Calculated properties

Ta3Ru in P4/mmm, tetragonal
functional: r2SCAN
volume: 16.9 Å³ per atom

HfIrGe in P63mc, neutral Hf vacancy, 36-atom cell
functional: PBEsol
density of states within about 0.4 eV of the Fermi level: 0.613 states/eV per atom

Ca4Ag2Ga in R-3m, rhombohedral, (0001) surface plane, 8.3 Å thick film
functional: SevenNet-0 (machine-learned potential)
surface energy: 0.27 J/m²

NbPd2 in Immm, orthorhombic, Mn replacing Pd, dopant: Mn, 5.56%
functional: PBEsol
lattice constant a: 2.790 Å
lattice constant b: 3.919 Å
lattice constant c: 8.355 Å
mean distance from the doped site to its 12 nearest neighbours: 2.765 Å
change in volume per atom: -0.223 %